Ba3Ge3Sr2 (space group Fmm2); r²SCAN; atomic volume: 36.2 A^3/atom